Simulation summary

## Al4As3Sb (R3m, no. 160), +1% axial strain in the [0001] direction
PBEsol results
CBM effective mass: 0.32 m_0

## Ca2TiO4 (I4/mmm)
HSE06 results
remark: doubtful
CBM effective mass: 0.59 m_0

## Ca4GeSe6Sn (C2/m, no. 12)
r2SCAN results
remark: doubtful
CBM effective mass: 0.16 m_0

## C8H6S2 (P21/c, no. 14)
rVV10 results
remark: doubtful
CBM effective mass: 2.66 m_0

## BrClFH3Si (Pnma, no. 62)
r²SCAN+D3(BJ) results
CBM effective mass: 3.73 m_0

## Na2Ge4O9 (Pca21)
PBEsol results
CBM effective mass: 0.37 m_0

## AlNaO4Si (C2, no. 5)
PBEsol results
CBM effective mass: 0.48 m_0

## Al4InP2Sb3 (Imm2, no. 44), +0.75% axial strain in the [001] direction
vdW-DF2 results
remark: doubtful: the gap is so narrow that the bands may be inverted
CBM effective mass: 0.05 m_0

## AuBr4Cl2Cs2Cu (I4/mmm, no. 139)
PBEsol results
CBM effective mass: 0.28 m_0

## La2TaNbO8 (C2), +1.6% biaxial strain in the (100) plane
TASK results
CBM effective mass: 2.68 m_0

## Y2MnS4 (Fd-3m), +2% uniaxial strain along [001]
rSCAN results
CBM effective mass: 0.29 m_0

## Be2Cd4HgMgTe8 (Imm2, no. 44), sheared by +3.6% between the [001] and [010] axes
HSE06 results
CBM effective mass: 0.13 m_0

## GdO4Y (Cm, no. 8)
r2SCAN results
CBM effective mass: 1.52 m_0

## BiInSe2 (R3m, no. 160), ε = +1.5% along [1-100], all other strain components zero
r²SCAN+rVV10 results
CBM effective mass: 0.25 m_0

## CaP4 (P21/c, no. 14)
LDA results
remark: doubtful: the gap is so narrow that the bands may be inverted
CBM effective mass: 0.73 m_0

## Ga7P4As3 (R3m)
PBEsol results
CBM effective mass: 0.17 m_0

## CdMg2O4Sn (Imm2, no. 44)
HSE06 results
CBM effective mass: 0.63 m_0

## Ge3O8Sn (C2/m, no. 12)
PBEsol results
CBM effective mass: 0.21 m_0

## Se3Sn4Te, sheet
HSEsol results
remark: doubtful
CBM effective mass: 0.10 m_0

## Cs3NbO4 (I-42m, no. 121)
LDA results
CBM effective mass: 0.51 m_0

## MnRh2S4 (Fd-3m, no. 227)
AM05 results
CBM effective mass: 0.37 m_0

## Hf2S5SeSn (P3m1, no. 156), biaxially strained by -1.5% in the (0001) plane
rev-vdW-DF2 results
remark: doubtful: the gap is so narrow that the bands may be inverted
CBM effective mass: 0.45 m_0

## MgNa2S4Sn (P-42m, no. 111), cell parameters taken from MgAg2SnS4
r2SCAN results
CBM effective mass: 0.33 m_0

## BAl2P2As (P3m1)
TPSS results
remark: doubtful
CBM effective mass: 0.17 m_0